Task: estimate the r²SCAN+U result for monoclinic BiMgCrO5 (P2_1/c, no. 14).
Answer: bulk modulus B 71 GPa

Task: estimate the r²SCAN result for tetragonal Sr2MgPt4Sn3 (P-4m2, no. 115).
Answer: per-atom electron population of the occupied Pt(5d) states 9.2, mean energy of the filled platinum 5d states measured from the Fermi level -3.31 eV, per-atom electron population of the occupied Sn(5s) states 1.5, mean energy of the filled tin 5s states measured from the Fermi level -7.83 eV, per-atom electron population of the occupied Sn(5p) states 3.1 and mean energy of the filled tin 5p states measured from the Fermi level -3.29 eV

Task: estimate the r²SCAN+rVV10 result for orthorhombic SrSnSe2 (Pmc2_1, no. 26).
Answer: bulk-to-shear modulus ratio 1.66, longitudinal acoustic velocity 3.60 km/s, shear-wave speed cs 2.08 km/s, average speed of sound 2.31 km/s, Debye temperature θD 227 K and κ_min 0.47 W/m-K

Task: estimate the r²SCAN result for SrAg4Ge2 (Cmmm).
Answer: Bader volume averaged over Sr sites 19.0 Å^3, Bader volume averaged over Ag sites 19.9 Å^3 and Bader volume averaged over Ge sites 22.0 Å^3

Q: What does r²SCAN+rVV10 give for monoclinic Cs3Pr2PmSe6 (C2/m, no. 12)?
A: The formation energy from the elements is -2.03 eV/atom.

Task: estimate the r²SCAN result for cubic La12Fe6Bi (Im-3, no. 204).
Answer: plasma frequency 1.76 eV, Fermi velocity vF (rms) 2.05 ×10⁵ m/s, resistivity–mean free path product (ρλ) 35.9 ×10⁻¹⁶ Ω m² and spin polarization of the current 17 %

Task: estimate the r²SCAN result for hexagonal TbAgSn (P6_3mc, no. 186) (remark: metallic, and in good metals electrons carry most of the heat).
Answer: electronic part of the thermal conductivity at room temperature derived from the electrical resistivity via the W–F law 23 W/m-K, bulk-to-shear modulus ratio 1.71, longitudinal acoustic velocity 3.95 km/s, shear-wave speed cs 2.27 km/s, average speed of sound 2.52 km/s, Debye temperature θD 261 K and κ_min 0.57 W/m-K

Task: estimate the r²SCAN result for SrCu5Ge2 (Immm).
Answer: per-atom electron population of the occupied Cu(3d) states 9.8, mean energy of the filled copper 3d states measured from the Fermi level -3.10 eV, per-atom electron population of the occupied Ge(4s) states 1.6, mean energy of the filled germanium 4s states measured from the Fermi level -8.85 eV, per-atom electron population of the occupied Ge(4p) states 3.6 and mean energy of the filled germanium 4p states measured from the Fermi level -3.12 eV

Task: estimate the r²SCAN with spin–orbit coupling result for C14H14BrNO3 (P-1).
Answer: valence-band spin splitting Δv 0.00 meV, valence-band spin-splitting strength αv 0.00 eV Å, conduction-band spin splitting 0.00 meV and linear spin-splitting coefficient of the conduction band 0.00 eV Å

Q: What does r²SCAN+rVV10 give for monoclinic Ag2HgGeTeS3 (Cm, no. 8)?
A: The linear pressure coefficient of Eg is 43.2 meV/GPa, the calculated slope of Eg versus the natural logarithm of volume is -2.09 eV, the calculated dE_g^dir/d ln V is -1.81 eV and the bulk modulus (K) is 48.4 GPa.

Task: estimate the r²SCAN result for rhombohedral ordered Rb0.25K0.75NO3 (R32, no. 155).
Answer: per-atom electron population of the occupied O(2p) states 4.6 and barycentre of the filled part of the O 2p band referenced to the valence band edge Ev -3.02 eV

Q: What does r²SCAN+rVV10 give for triclinic PtSeBr2 (P-1, no. 2)?
A: The per-atom electron population of the occupied Pt(5d) states is 8.7, the barycentre of the filled part of the Pt 5d band referenced to the valence band edge Ev is -2.35 eV, the per-atom electron population of the occupied Se(4p) states is 3.9, the barycentre of the filled part of the Se 4p band referenced to the valence band edge Ev is -3.94 eV, the per-atom electron population of the occupied Br(4p) states is 5.2 and the barycentre of the filled part of the Br 4p band referenced to the valence band edge Ev is -2.42 eV.

Q: What does r²SCAN+rVV10 give for BaPt2SnBi (P21/m)?
A: The colour parameter L* is 75, the CIELAB a* is 4, the CIELAB b* is 11 and the chroma C* is 12.

Task: estimate the r²SCAN result for orthorhombic Ca2Pt2In (Immm, no. 71).
Answer: volume 22.5 Å³ per atom

Q: What does r²SCAN give for orthorhombic Ca2Pt5Si3 (Ibam, no. 72)?
A: The plasma frequency is 2.74 eV, the Fermi velocity vF (rms) is 3.06 ×10⁵ m/s, the resistivity–mean free path product (ρλ) is 22.3 ×10⁻¹⁶ Ω m², the smallest intraband plasma frequency is 2.59 eV, the plasma frequency along the direction where it is highest is 3.00 eV and the ρλ product along the best axis is 20.3 ×10⁻¹⁶ Ω m².

Q: What does r²SCAN give for trigonal Ca2Zn6Al (P-3m1, no. 164)?
A: The optical dielectric constant (real part, 633 nm) is -19 and the imaginary permittivity ε″ at 633 nm is 14.

Q: What does HSE06 give for monoclinic AgCo(SeO4)2 (C2/m, no. 12)?
A: The magnitude of the largest Co magnetic moment within atomic spheres is 2.62 μB and the magnitude of the largest Ag magnetic moment within atomic spheres is 0.53 μB.

Task: estimate the r²SCAN result for trigonal Li3TbBi2 (P-3m1, no. 164).
Answer: plasma frequency 0.43 eV, Fermi velocity vF (rms) 2.85 ×10⁵ m/s, resistivity–mean free path product (ρλ) 830 ×10⁻¹⁶ Ω m², smallest intraband plasma frequency 0.34 eV, plasma frequency along the direction where it is highest 0.58 eV and ρλ product along the best axis 556 ×10⁻¹⁶ Ω m²

Task: estimate the r²SCAN+rVV10 shifted to the HSE06 gap result for monoclinic C2H8FN4O4P (Cc, no. 9).
Answer: long-wavelength refractive index 1.58, electronic dielectric constant 2.51, refractive index at 589 nm 1.60, zero-frequency electronic birefringence Δn(0) 0.157, 589 nm birefringence 0.166 and νd 52

Q: What does r²SCAN+rVV10 give for monoclinic Cs3Dy2TmSe6 (C2/m, no. 12)?
A: The formation energy from the elements is -2.04 eV/atom.

Task: estimate the r²SCAN result for orthorhombic WPdPt (Imm2, no. 44).
Answer: formation energy from the elements -0.22 eV/atom

Task: estimate the r²SCAN+rVV10 result for LiInGaCl5 (C2/c).
Answer: Bader volume averaged over Li sites 3.9 Å^3, Bader volume averaged over In sites 30.2 Å^3, Bader volume averaged over Ga sites 11.0 Å^3 and Bader volume averaged over Cl sites 32.7 Å^3

Task: estimate the r²SCAN shifted to the HSE06 gap result for tetragonal Ag2ScGaS4 (I-4, no. 82).
Answer: direct-transition absorption onset at α = 1 × 10⁴ cm⁻¹ 3.15 eV, calculated E_onset − Eg 0.18 eV, direct-transition absorption onset at α = 10 × 10⁴ cm⁻¹ 3.35 eV, direct absorption coefficient at 589 nm 0.00 per μm and ideal solar cell efficiency for a 0.5 μm thick absorber with direct absorption only 2.9 %

Task: estimate the r²SCAN+rVV10 result for triclinic C30H30Gd2N2O16 (P-1, no. 2).
Answer: linear pressure coefficient of Eg -113 meV/GPa, calculated slope of Eg versus the natural logarithm of volume 2.00 eV, calculated dE_g^dir/d ln V 1.75 eV, d ln M/d ln V 0.00 and bulk modulus (K) 17.7 GPa